Relaxed structures from a DFT study of H at the coincidence interface of W(001) with TiN(001)

They can include metastable forms and reference structures, such as a clean host or a free molecule. Learned potentials proposed many of the starting structures, and made any amorphous part.

A periodic cell (HN36Ti36W71), relaxed in r2SCAN with the first 26 atoms held:
144
Lattice="6.3378 6.3378 0 -6.3378 6.3378 0 -0.3245 -0.1591 23.2528" pbc="T T T"
N -2.118 2.062 18.87
N -2.119 6.201 18.91
Ti 0.068 2.067 19.05
Ti -2.116 4.141 18.964
Ti 2.026 4.206 18.97
Ti -4.272 6.193 19.004
Ti 0.036 6.19 19.003
Ti 2.041 8.398 19.037
Ti 0.068 10.536 18.996
N -4.201 4.13 19.093
N -0.037 4.132 19.072
Ti 4.22 6.175 19.131
N -6.37 6.317 19.1
N 2.133 6.314 19.102
N -4.193 8.297 19.132
N -0.04 8.288 19.119
Ti -2.117 8.389 19.137
N -2.12 10.441 19.359
W -0.519 0.673 21.23
W -3.765 3.986 21.232
W -0.496 3.985 21.228
W 2.596 7.008 21.234
W -3.68 7.329 21.275
W -0.574 7.338 21.261
W 2.849 3.907 21.353
W -0.785 10.265 21.368
W -0.217 0.967 1.127
W -3.381 4.128 1.117
W -0.232 4.126 1.118
W -3.4 7.279 1.138
W -0.211 7.28 1.133
W 2.942 7.307 1.129
W 2.933 4.131 1.151
W -0.209 10.468 1.153
W -1.806 2.543 2.678
W 1.357 2.537 2.699
W -4.972 5.707 2.703
W -1.807 5.702 2.684
W 1.361 5.709 2.699
W 4.532 5.716 2.719
W -1.806 8.874 2.735
W 1.369 8.877 2.703
W -0.221 0.95 4.282
W -3.39 4.12 4.28
W -0.219 4.121 4.286
W 2.95 4.12 4.29
W -3.391 7.285 4.293
W -0.22 7.289 4.284
W 2.947 7.29 4.291
W -0.221 10.458 4.292
W -1.804 2.53 5.845
W 1.37 2.529 5.86
W -4.977 5.701 5.878
W -1.804 5.704 5.853
W 1.369 5.704 5.864
W 4.53 5.701 5.889
W -1.807 8.871 5.897
W 1.36 8.87 5.88
W -0.217 0.943 7.436
W -3.388 4.116 7.429
W -0.204 4.104 7.435
W 2.952 4.114 7.44
W -0.217 7.285 7.433
W -0.229 10.453 7.441
W -3.395 7.28 7.46
W 2.945 7.286 7.459
W -1.781 2.545 8.981
W -1.792 5.668 9.003
W 1.355 2.529 9.052
W -4.989 5.677 9.068
W 1.37 5.674 9.055
W 4.525 5.712 9.084
W -1.813 8.859 9.09
W 1.351 8.892 9.073
H -0.226 5.292 10.143
W -3.094 4.089 10.539
W 2.846 4.098 10.54
W -0.257 7.14 10.515
W -0.221 10.456 10.543
W -0.282 1.157 10.553
W -3.46 7.145 10.57
W 2.921 7.422 10.566
N -2.182 4.147 12.51
N -0.047 1.98 12.559
Ti -0.028 4.141 12.624
N 2.14 4.141 12.598
N -0.039 6.304 12.586
Ti -2.103 2.075 12.677
Ti -2.096 6.225 12.683
Ti 2.029 6.191 12.702
N -4.189 6.323 12.679
N 2.143 8.302 12.677
Ti -4.304 8.43 12.685
N -0.019 10.48 12.699
Ti -4.311 4.157 12.797
Ti -6.309 6.188 12.798
N 4.232 6.225 12.821
Ti 0.023 8.425 12.779
Ti -2.071 10.481 12.811
N -2.102 8.405 12.858
Ti -0.014 2.023 14.736
Ti -2.138 4.138 14.72
N -0.014 4.14 14.697
N -2.115 2.039 14.783
N -4.232 4.143 14.821
Ti 2.111 4.137 14.802
N -2.117 6.242 14.788
N 2.095 6.246 14.824
Ti -4.197 6.292 14.796
Ti -0.015 6.264 14.768
Ti 4.188 6.295 14.789
Ti -2.152 8.333 14.803
Ti 2.141 8.333 14.784
N -4.246 8.375 14.827
N -6.347 6.26 14.85
N -0.009 8.359 14.858
N -2.125 10.48 14.882
Ti -0.018 10.469 14.864
N 0.005 2.029 16.91
Ti -4.215 4.123 16.907
N -2.116 4.137 16.876
Ti -0.024 4.121 16.86
N 2.103 4.137 16.918
N -0.005 6.247 16.901
N -4.232 6.256 16.916
N 2.096 8.361 16.925
Ti -2.109 1.99 16.962
N 4.22 6.231 16.971
Ti -6.374 6.284 16.96
Ti -2.115 6.296 16.953
Ti 2.132 6.273 16.965
Ti -0.044 8.35 16.983
Ti -4.205 8.363 16.993
N -2.12 8.38 16.988
Ti -2.124 10.466 17.023
N -0.01 10.475 16.953
W -2.13 2.38 22.719
W 1.027 5.547 22.747
W -2.128 5.559 22.722
W 1.02 2.39 22.763
W -5.288 5.547 22.752
W 4.203 5.586 22.839
W 1.055 8.73 22.766
W -2.131 8.699 22.902

A slab (HN36Ti36W71), relaxed in r2SCAN with the first 26 atoms held:
144
Lattice="6.3378 6.3378 0 -6.3378 6.3378 0 0 0 34.14" pbc="T T F"
N 4.22 8.4 12.74
Ti -2.116 4.141 12.835
Ti 2.026 4.206 12.84
N -2.119 6.201 12.781
Ti 0.068 2.067 12.921
N -0.037 4.132 12.942
Ti -4.272 6.193 12.874
Ti 0.036 6.19 12.873
Ti 2.041 8.398 12.907
Ti 0.068 10.536 12.866
Ti 4.22 6.175 13.001
N 2.133 6.314 12.973
N 6.306 6.317 12.971
N -4.193 8.297 13.003
N -0.04 8.288 12.989
Ti -2.117 8.389 13.007
N 2.137 10.468 12.963
N -2.12 10.441 13.229
W -0.519 0.673 15.1
W -3.765 3.986 15.102
W -0.496 3.985 15.098
W 2.596 7.008 15.104
W -3.68 7.329 15.145
W -0.574 7.338 15.132
W 2.849 3.907 15.223
W -0.785 10.265 15.238
N -0.006 2.019 6.5
N -2.118 4.13 6.495
N 2.115 4.128 6.528
N -4.228 6.247 6.506
N -0.009 6.248 6.504
N 4.22 6.244 6.501
N -2.118 8.356 6.508
N 2.108 8.356 6.502
N -0.013 10.466 6.53
Ti 4.22 8.356 6.644
Ti -0.006 4.129 6.667
Ti -2.119 6.244 6.653
Ti 2.111 6.244 6.678
Ti -4.226 8.355 6.68
Ti -0.009 8.356 6.681
Ti -2.117 10.47 6.691
Ti 2.108 10.468 6.669
Ti -0.009 12.583 6.679
N -2.118 6.246 8.645
N 4.22 8.355 8.639
Ti 0.002 2.017 8.665
Ti -2.119 4.133 8.656
N -0.006 4.129 8.655
Ti 2.105 4.136 8.713
Ti -4.238 6.241 8.677
Ti 0.003 6.24 8.674
N 2.113 6.247 8.68
Ti 4.22 6.242 8.66
N -4.227 8.359 8.685
Ti -2.119 8.358 8.668
N -0.009 8.359 8.684
Ti 2.101 8.356 8.668
N -2.117 10.47 8.699
Ti -0.002 10.473 8.714
N 2.107 10.468 8.659
N -0.01 12.584 8.683
Ti -0.018 4.121 10.746
N 0.006 2.023 10.804
N -2.119 4.132 10.767
N 2.114 4.132 10.808
N -4.233 6.245 10.794
N -0.003 6.245 10.791
N 4.22 6.23 10.835
Ti -2.118 6.288 10.802
Ti 2.135 6.276 10.796
Ti -4.197 8.348 10.82
Ti -0.041 8.346 10.816
Ti 4.224 8.325 10.817
N -2.118 8.373 10.848
N 2.097 8.361 10.803
Ti -2.116 10.46 10.844
N -0.012 10.47 10.82
Ti 2.116 10.46 10.755
Ti -0.034 12.614 10.801
W -2.13 2.385 16.594
W 1.019 2.395 16.637
W -5.286 5.553 16.623
W -2.129 5.564 16.597
W 1.025 5.552 16.621
W 1.055 8.735 16.636
W 4.203 5.59 16.713
W -2.13 8.704 16.778
W -3.706 3.976 18.247
W -0.557 3.975 18.246
W -0.543 0.816 18.254
W 2.607 3.979 18.276
W -3.725 7.128 18.269
W -0.537 7.129 18.262
W 2.616 7.154 18.258
W -0.534 10.318 18.284
W -2.132 2.394 19.812
W 1.031 2.388 19.835
W -5.298 5.559 19.83
W -2.132 5.553 19.814
W 1.035 5.561 19.832
W 4.207 5.566 19.849
W 1.043 8.728 19.829
W -2.131 8.725 19.864
W -0.548 0.806 21.409
W -3.716 3.976 21.413
W -0.547 3.975 21.421
W 2.62 3.976 21.418
W -3.718 7.143 21.429
W -0.549 7.144 21.417
W 2.623 7.144 21.418
W -0.547 10.313 21.425
W -2.125 2.392 22.991
W 1.033 2.394 23.009
W -5.302 5.559 22.998
W -2.131 5.559 22.983
W 1.03 5.555 23.005
W 4.201 5.559 23.01
W -2.137 8.727 23.016
W 1.038 8.725 22.998
W -0.554 0.819 24.554
W -3.706 3.973 24.567
W -0.537 3.972 24.61
W 2.594 3.985 24.562
W -0.554 7.129 24.574
W 2.636 7.127 24.579
W -3.716 7.151 24.602
W -0.549 10.313 24.573
W -2.119 5.54 26.128
W 1.059 8.692 26.139
W -2.11 2.378 26.172
W 1.037 2.39 26.221
W 4.187 5.548 26.214
W -5.326 5.583 26.155
W 1.036 5.566 26.218
W -2.165 8.773 26.182
W -0.599 0.745 27.574
W -3.937 4.047 27.635
W 2.566 4.001 27.575
W 2.736 7.245 27.597
W -0.269 10.185 27.643
W -3.475 6.963 27.695
W -0.787 7.29 27.668
H -2.117 7.017 29.023

A slab (HN36Ti36W71), relaxed in r2SCAN with the first 26 atoms held:
144
Lattice="6.3378 6.3378 0 -6.3378 6.3378 0 0 0 34.14" pbc="T T F"
N 4.22 8.4 12.74
Ti -2.116 4.141 12.835
Ti 2.026 4.206 12.84
N -2.119 6.201 12.781
Ti 0.068 2.067 12.921
N -0.037 4.132 12.942
Ti -4.272 6.193 12.874
Ti 0.036 6.19 12.873
Ti 2.041 8.398 12.907
Ti 0.068 10.536 12.866
Ti 4.22 6.175 13.001
N 2.133 6.314 12.973
N 6.306 6.317 12.971
N -4.193 8.297 13.003
N -0.04 8.288 12.989
Ti -2.117 8.389 13.007
N 2.137 10.468 12.963
N -2.12 10.441 13.229
W -0.519 0.673 15.1
W -3.765 3.986 15.102
W -0.496 3.985 15.098
W 2.596 7.008 15.104
W -3.68 7.329 15.145
W -0.574 7.338 15.132
W 2.849 3.907 15.223
W -0.785 10.265 15.238
N -0.006 2.018 6.499
N -2.119 4.129 6.494
N 2.115 4.127 6.528
N -4.228 6.246 6.505
N -0.008 6.247 6.503
N 4.22 6.243 6.5
N -2.118 8.355 6.507
N 2.109 8.356 6.502
N -0.013 10.466 6.529
Ti 4.22 8.355 6.644
Ti -0.006 4.129 6.667
Ti -2.119 6.244 6.652
Ti 2.111 6.243 6.677
Ti -4.227 8.354 6.679
Ti -0.009 8.355 6.68
Ti -2.117 10.468 6.69
Ti 2.108 10.467 6.668
Ti -0.009 12.581 6.679
N -2.119 6.245 8.644
N 4.22 8.354 8.639
Ti 0.002 2.017 8.665
Ti -2.118 4.133 8.656
N -0.006 4.128 8.654
Ti 2.105 4.135 8.712
Ti -4.238 6.24 8.677
Ti 0.003 6.24 8.674
N 2.113 6.246 8.68
Ti 4.22 6.241 8.659
N -4.227 8.358 8.684
Ti -2.118 8.357 8.666
N -0.009 8.358 8.684
Ti 2.101 8.356 8.668
N -2.118 10.469 8.699
Ti -0.002 10.472 8.713
N 2.107 10.467 8.658
N -0.01 12.583 8.683
Ti -0.018 4.12 10.746
N 0.006 2.023 10.804
N -2.119 4.132 10.767
N 2.114 4.132 10.808
N -4.233 6.245 10.793
N -0.003 6.245 10.79
N 4.22 6.229 10.835
Ti -2.118 6.288 10.802
Ti 2.135 6.276 10.796
Ti -4.198 8.347 10.82
Ti -0.041 8.346 10.817
Ti 4.224 8.324 10.817
N -2.118 8.373 10.847
N 2.097 8.361 10.803
Ti -2.116 10.46 10.844
N -0.012 10.469 10.819
Ti 2.115 10.459 10.756
Ti -0.034 12.614 10.8
W -2.132 2.385 16.594
W 1.018 2.395 16.637
W -5.288 5.553 16.624
W -2.13 5.564 16.6
W 1.023 5.552 16.62
W 1.054 8.735 16.638
W 4.202 5.59 16.712
W -2.132 8.705 16.778
W -3.708 3.975 18.247
W -0.56 3.975 18.247
W -0.545 0.815 18.257
W 2.604 3.979 18.277
W -3.727 7.127 18.267
W -0.539 7.128 18.261
W 2.614 7.154 18.261
W -0.536 10.318 18.284
W -2.135 2.393 19.812
W 1.027 2.387 19.831
W -5.302 5.558 19.831
W -2.136 5.552 19.819
W 1.032 5.559 19.833
W 4.204 5.566 19.848
W 1.04 8.727 19.832
W -2.134 8.725 19.864
W -0.553 0.804 21.415
W -3.72 3.971 21.413
W -0.552 3.973 21.421
W 2.617 3.972 21.418
W -3.719 7.142 21.421
W -0.551 7.14 21.412
W 2.616 7.144 21.426
W -0.55 10.312 21.425
W -2.136 2.388 22.99
W 1.027 2.388 23.001
W -5.305 5.557 23.002
W -2.133 5.55 22.998
W 1.026 5.55 23.006
W 4.198 5.557 23.008
W -2.139 8.724 23.014
W 1.032 8.722 23.002
W -0.558 0.812 24.577
W -3.71 3.967 24.569
W -0.547 3.975 24.609
W 2.595 3.962 24.557
W -0.563 7.119 24.555
W 2.612 7.14 24.592
W -3.702 7.156 24.576
W -0.554 10.313 24.579
W -5.274 5.579 26.147
W -2.123 2.408 26.151
W 1.042 2.38 26.197
W 1.018 5.541 26.218
W 4.157 5.527 26.166
W -2.129 5.565 26.197
W -2.126 8.736 26.211
W 0.992 8.688 26.164
W 2.584 3.92 27.569
W -0.572 7.104 27.569
W -3.656 7.185 27.581
W 2.775 7.363 27.641
W 2.422 10.127 27.634
W 5.651 6.91 27.67
W -0.39 10.587 27.692
H -0.583 11.908 29.048

A slab (HN36Ti36W71), relaxed in r2SCAN with the first 26 atoms held:
144
Lattice="6.3378 6.3378 0 -6.3378 6.3378 0 0 0 34.14" pbc="T T F"
N 4.22 8.4 12.74
Ti -2.116 4.141 12.835
Ti 2.026 4.206 12.84
N -2.119 6.201 12.781
Ti 0.068 2.067 12.921
N -0.037 4.132 12.942
Ti -4.272 6.193 12.874
Ti 0.036 6.19 12.873
Ti 2.041 8.398 12.907
Ti 0.068 10.536 12.866
Ti 4.22 6.175 13.001
N 2.133 6.314 12.973
N 6.306 6.317 12.971
N -4.193 8.297 13.003
N -0.04 8.288 12.989
Ti -2.117 8.389 13.007
N 2.137 10.468 12.963
N -2.12 10.441 13.229
W -0.519 0.673 15.1
W -3.765 3.986 15.102
W -0.496 3.985 15.098
W 2.596 7.008 15.104
W -3.68 7.329 15.145
W -0.574 7.338 15.132
W 2.849 3.907 15.223
W -0.785 10.265 15.238
N -0.006 2.019 6.5
N -2.118 4.13 6.495
N 2.115 4.129 6.529
N -4.228 6.247 6.506
N -0.008 6.248 6.504
N 4.22 6.244 6.501
N -2.118 8.356 6.508
N 2.109 8.357 6.502
N -0.012 10.467 6.53
Ti 4.22 8.357 6.644
Ti -0.005 4.13 6.667
Ti -2.119 6.245 6.653
Ti 2.112 6.245 6.678
Ti -4.226 8.356 6.68
Ti -0.009 8.356 6.681
Ti -2.117 10.47 6.691
Ti 2.108 10.469 6.669
Ti -0.009 12.583 6.679
N -2.118 6.246 8.645
N 4.22 8.356 8.639
Ti 0.002 2.018 8.665
Ti -2.119 4.134 8.657
N -0.006 4.129 8.655
Ti 2.105 4.136 8.713
Ti -4.238 6.241 8.677
Ti 0.003 6.241 8.675
N 2.113 6.247 8.68
Ti 4.22 6.242 8.66
N -4.227 8.359 8.685
Ti -2.118 8.358 8.668
N -0.009 8.359 8.684
Ti 2.101 8.357 8.668
N -2.117 10.47 8.699
Ti -0.002 10.474 8.714
N 2.107 10.468 8.659
N -0.01 12.584 8.683
Ti -0.018 4.121 10.747
N 0.006 2.024 10.804
N -2.119 4.133 10.767
N 2.114 4.132 10.808
N -4.233 6.245 10.794
N -0.003 6.246 10.791
N 4.22 6.23 10.835
Ti -2.118 6.288 10.802
Ti 2.136 6.277 10.796
Ti -4.197 8.348 10.82
Ti -0.041 8.346 10.816
Ti 4.224 8.324 10.817
N -2.118 8.374 10.848
N 2.097 8.361 10.803
Ti -2.116 10.46 10.844
N -0.012 10.47 10.82
Ti 2.116 10.46 10.755
Ti -0.034 12.614 10.8
W -2.13 2.385 16.596
W 1.018 2.395 16.637
W -5.287 5.554 16.625
W -2.13 5.564 16.598
W 1.024 5.552 16.62
W 1.055 8.736 16.637
W 4.202 5.591 16.713
W -2.131 8.704 16.776
W -3.707 3.977 18.246
W -0.558 3.976 18.247
W -0.544 0.816 18.254
W 2.606 3.98 18.278
W -3.726 7.129 18.269
W -0.538 7.13 18.264
W 2.616 7.155 18.258
W -0.534 10.319 18.285
W -2.134 2.395 19.816
W 1.031 2.389 19.835
W -5.298 5.56 19.833
W -2.132 5.555 19.815
W 1.034 5.56 19.829
W 4.206 5.567 19.849
W 1.043 8.729 19.83
W -2.132 8.727 19.861
W -0.55 0.81 21.41
W -3.718 3.978 21.414
W -0.549 3.974 21.422
W 2.621 3.976 21.417
W -3.72 7.143 21.43
W -0.548 7.144 21.418
W 2.622 7.145 21.417
W -0.548 10.314 21.425
W -2.128 2.397 23.003
W 1.031 2.395 23.01
W -5.302 5.565 23.006
W -2.134 5.559 22.984
W 1.033 5.554 22.995
W 4.203 5.563 23.009
W -2.134 8.729 23.01
W 1.038 8.727 22.998
W -0.561 0.833 24.56
W -3.704 3.982 24.574
W -0.547 3.967 24.612
W 2.604 3.983 24.555
W -3.724 7.144 24.602
W -0.549 7.132 24.568
W 2.638 7.129 24.577
W -0.551 10.315 24.573
W -2.114 5.547 26.131
W 1.07 8.702 26.139
W -2.139 2.388 26.216
W 1.032 2.39 26.22
W 1.05 5.542 26.181
W -5.349 5.591 26.176
W 4.212 5.574 26.215
W -2.161 8.759 26.161
W -0.576 0.853 27.573
W 2.662 4.017 27.57
W 2.547 7.057 27.589
W -0.645 7.367 27.637
W -0.394 10.045 27.646
W -3.872 4.215 27.672
W -3.541 6.904 27.697
H -3.586 5.545 29.022

A slab (HN36Ti36W71), relaxed in r2SCAN with the first 26 atoms held:
144
Lattice="6.3378 6.3378 0 -6.3378 6.3378 0 0 0 34.14" pbc="T T F"
N 4.22 8.4 12.74
Ti -2.116 4.141 12.835
Ti 2.026 4.206 12.84
N -2.119 6.201 12.781
Ti 0.068 2.067 12.921
N -0.037 4.132 12.942
Ti -4.272 6.193 12.874
Ti 0.036 6.19 12.873
Ti 2.041 8.398 12.907
Ti 0.068 10.536 12.866
Ti 4.22 6.175 13.001
N 2.133 6.314 12.973
N 6.306 6.317 12.971
N -4.193 8.297 13.003
N -0.04 8.288 12.989
Ti -2.117 8.389 13.007
N 2.137 10.468 12.963
N -2.12 10.441 13.229
W -0.519 0.673 15.1
W -3.765 3.986 15.102
W -0.496 3.985 15.098
W 2.596 7.008 15.104
W -3.68 7.329 15.145
W -0.574 7.338 15.132
W 2.849 3.907 15.223
W -0.785 10.265 15.238
H 4.219 8.35 4.655
Ti 4.22 8.348 6.411
N 0.006 2.017 6.526
N -2.118 4.141 6.522
N 2.116 4.126 6.534
N -4.227 6.245 6.511
N -0.009 6.246 6.51
N 4.22 6.231 6.526
N -2.117 8.353 6.508
N 2.097 8.354 6.528
N -0.012 10.464 6.534
Ti -0.009 4.124 6.657
Ti -2.118 6.247 6.654
Ti 2.115 6.246 6.668
Ti -4.22 8.354 6.681
Ti -0.015 8.353 6.681
Ti -2.117 10.461 6.691
Ti 2.112 10.463 6.659
Ti -0.011 12.583 6.669
N -0.004 4.129 8.649
N -2.118 6.235 8.641
Ti -0.035 2.017 8.658
Ti -2.117 4.09 8.651
Ti 2.108 4.131 8.71
Ti -4.233 6.242 8.674
Ti -0.001 6.241 8.672
N 2.111 6.244 8.672
Ti 4.22 6.272 8.653
N -4.237 8.357 8.681
Ti -2.118 8.36 8.668
N 0.001 8.357 8.681
Ti 2.138 8.356 8.66
N 4.22 8.354 8.652
N -2.117 10.477 8.696
Ti -0.006 10.467 8.71
N 2.106 10.467 8.652
N -0.007 12.58 8.675
Ti -0.021 4.119 10.742
Ti 2.118 10.458 10.75
N 0.006 2.022 10.804
N -2.119 4.131 10.767
N 2.114 4.131 10.807
N -4.233 6.243 10.793
N -0.002 6.244 10.789
N 4.22 6.229 10.835
Ti -2.118 6.294 10.801
Ti 2.137 6.278 10.791
Ti -4.192 8.345 10.817
Ti -0.046 8.344 10.813
Ti 4.224 8.315 10.832
N -2.118 8.373 10.847
N 2.098 8.359 10.803
Ti -2.115 10.457 10.841
N -0.011 10.468 10.818
Ti -0.034 12.614 10.795
W -2.131 2.386 16.594
W 1.019 2.395 16.637
W -5.287 5.553 16.623
W -2.129 5.564 16.599
W 1.024 5.551 16.62
W 1.055 8.735 16.638
W 4.203 5.591 16.712
W -2.131 8.705 16.778
W -3.707 3.976 18.247
W -0.558 3.975 18.248
W -0.543 0.815 18.257
W 2.607 3.98 18.277
W -3.725 7.127 18.267
W -0.537 7.128 18.261
W 2.616 7.155 18.261
W -0.534 10.318 18.284
W -2.133 2.393 19.812
W 1.03 2.389 19.831
W -5.299 5.559 19.831
W -2.133 5.553 19.819
W 1.036 5.56 19.833
W 4.207 5.566 19.848
W 1.043 8.728 19.832
W -2.131 8.727 19.865
W -0.549 0.806 21.415
W -3.717 3.972 21.414
W -0.548 3.975 21.421
W 2.621 3.974 21.418
W -3.716 7.143 21.42
W -0.547 7.141 21.412
W 2.621 7.145 21.426
W -0.546 10.313 21.423
W -2.13 2.39 22.988
W 1.031 2.393 22.999
W -5.3 5.56 23
W -2.128 5.553 22.997
W 1.031 5.554 23.007
W 4.201 5.559 23.007
W -2.134 8.725 23.013
W 1.037 8.723 23.002
W -0.553 0.816 24.573
W -3.705 3.968 24.572
W -0.542 3.98 24.613
W 2.6 3.962 24.556
W -0.559 7.12 24.555
W 2.618 7.14 24.598
W -3.698 7.159 24.574
W -0.548 10.31 24.571
W -2.112 2.41 26.148
W -5.271 5.588 26.146
W 1.053 2.391 26.197
W 1.028 5.55 26.218
W 4.172 5.518 26.169
W -2.129 5.574 26.199
W -2.133 8.727 26.214
W 0.996 8.693 26.167
W 2.61 3.946 27.571
W 5.63 6.952 27.63
W -0.573 7.133 27.571
W -3.696 7.162 27.583
W 2.811 7.338 27.645
W 2.432 10.15 27.629
W -0.341 10.519 27.64

A slab (HN36Ti36W71), relaxed in r2SCAN with the first 26 atoms held:
144
Lattice="6.3378 6.3378 0 -6.3378 6.3378 0 0 0 34.14" pbc="T T F"
N 4.22 8.4 12.74
Ti -2.116 4.141 12.835
Ti 2.026 4.206 12.84
N -2.119 6.201 12.781
Ti 0.068 2.067 12.921
N -0.037 4.132 12.942
Ti -4.272 6.193 12.874
Ti 0.036 6.19 12.873
Ti 2.041 8.398 12.907
Ti 0.068 10.536 12.866
Ti 4.22 6.175 13.001
N 2.133 6.314 12.973
N 6.306 6.317 12.971
N -4.193 8.297 13.003
N -0.04 8.288 12.989
Ti -2.117 8.389 13.007
N 2.137 10.468 12.963
N -2.12 10.441 13.229
W -0.519 0.673 15.1
W -3.765 3.986 15.102
W -0.496 3.985 15.098
W 2.596 7.008 15.104
W -3.68 7.329 15.145
W -0.574 7.338 15.132
W 2.849 3.907 15.223
W -0.785 10.265 15.238
N -0.007 2.02 6.5
N -2.119 4.131 6.495
N 2.115 4.129 6.529
N -4.228 6.248 6.506
N -0.009 6.249 6.504
N 4.22 6.245 6.501
N -2.118 8.357 6.508
N 2.108 8.357 6.502
N -0.013 10.467 6.53
Ti 4.22 8.357 6.644
Ti -0.006 4.13 6.667
Ti -2.119 6.245 6.653
Ti 2.111 6.245 6.678
Ti -4.227 8.356 6.68
Ti -0.009 8.357 6.681
Ti -2.118 10.47 6.691
Ti 2.107 10.469 6.669
Ti -0.009 12.583 6.679
N -2.118 6.246 8.645
N 4.22 8.356 8.639
Ti 0.002 2.018 8.665
Ti -2.119 4.134 8.656
N -0.006 4.13 8.655
Ti 2.105 4.137 8.713
Ti -4.238 6.242 8.677
Ti 0.003 6.241 8.674
N 2.112 6.248 8.68
Ti 4.22 6.243 8.66
N -4.227 8.359 8.685
Ti -2.118 8.359 8.667
N -0.009 8.36 8.684
Ti 2.1 8.357 8.668
N -2.117 10.47 8.699
Ti -0.002 10.474 8.714
N 2.107 10.468 8.659
N -0.01 12.585 8.683
Ti -0.018 4.121 10.746
N 0.006 2.024 10.804
N -2.119 4.133 10.767
N 2.114 4.133 10.808
N -4.233 6.245 10.794
N -0.003 6.246 10.791
N 4.22 6.23 10.835
Ti -2.118 6.289 10.802
Ti 2.135 6.277 10.796
Ti -4.198 8.348 10.82
Ti -0.041 8.347 10.816
Ti 4.224 8.325 10.817
N -2.118 8.374 10.848
N 2.097 8.361 10.803
Ti -2.116 10.46 10.845
N -0.012 10.47 10.82
Ti 2.116 10.46 10.755
Ti -0.033 12.614 10.801
W -2.131 2.386 16.593
W 1.019 2.396 16.637
W -5.287 5.553 16.622
W -2.129 5.565 16.599
W 1.024 5.552 16.62
W 1.055 8.735 16.637
W 4.202 5.591 16.713
W -2.131 8.705 16.778
W -3.707 3.977 18.246
W -0.558 3.976 18.248
W -0.543 0.816 18.257
W 2.607 3.981 18.277
W -3.725 7.129 18.266
W -0.537 7.129 18.262
W 2.616 7.155 18.26
W -0.535 10.319 18.284
W -2.133 2.395 19.811
W 1.03 2.389 19.833
W -5.299 5.56 19.828
W -2.133 5.554 19.816
W 1.035 5.561 19.833
W 4.206 5.568 19.848
W 1.043 8.729 19.83
W -2.131 8.728 19.865
W -0.549 0.807 21.415
W -3.716 3.974 21.412
W -0.546 3.975 21.423
W 2.62 3.976 21.418
W -3.717 7.144 21.421
W -0.547 7.143 21.414
W 2.621 7.145 21.425
W -0.548 10.315 21.424
W -2.13 2.391 22.986
W 1.034 2.395 23.009
W -5.301 5.563 22.994
W -2.128 5.557 22.988
W 1.034 5.554 23.011
W 4.199 5.56 23.011
W -2.137 8.729 23.018
W 1.036 8.725 22.997
W -0.549 0.823 24.572
W -3.711 3.97 24.566
W -0.532 3.975 24.609
W 2.593 3.969 24.564
W -0.55 7.127 24.559
W 2.617 7.14 24.598
W -3.705 7.154 24.578
W -0.547 10.312 24.572
W -2.114 2.409 26.142
W -5.286 5.594 26.134
W -2.112 5.559 26.15
W 1.041 2.383 26.235
W 4.181 5.531 26.174
W 1.02 5.566 26.24
W -2.144 8.737 26.202
W 1.009 8.705 26.165
H 0.793 3.938 27.525
W 2.652 3.969 27.586
W -3.567 6.96 27.618
W 5.624 6.97 27.627
W -0.651 7.232 27.591
W 2.82 7.351 27.64
W 2.409 10.248 27.632
W -0.315 10.462 27.649
